Calculated properties

HSE06 predicts that ZrP4O12 [Pbcn] has a calculated band gap of 6.3 eV.
r²SCAN gives CaRu₄B₄ [I4₁/acd, #142] a volume of 12 Å³/atom.
HSE06 with spin-orbit coupling gives o-zirconium(IV) nitride an excess of the least direct gap over the band gap by HSE06 with spin-orbit coupling of 0.00 eV and a narrowing of HSE06's band gap by spin-orbit coupling of 0.00 eV.
r²SCAN predicts that Dy₃Co₃Cu(011) surface [Cmcm, #63] has a surface energy of 1.4 J/m2.
PBEsol against the same mixture relaxed again gives YZrBi [I4/mmm, #139] (compare: mixture) an energy in PBEsol above the mixture of its competing phases of -8 meV per atom.
r²SCAN predicts that ordered Cd₀.₅Zn₀.₅SiAs₂ [I4̄, #82] has a density of 4.89 g/cm³, an energy above competing phases of 11 meV/atom and a cohesive energy of 3.14 eV/atom.
r²SCAN+U gives Ba₃Mo₂O₉ [R3̄c, #167] a volume of 15 Å³/atom.
r²SCAN+rVV10 gives the (100) surface of As2Se2S [Pnma] a surface energy of 0.2 J/m2.